We ran DFT-LDA on a (110)-oriented Fe2MoTi surface (P4/mmm, tetragonal) (8.3 Å film) and found that its magnetization M is 0.11 μ_B/atom.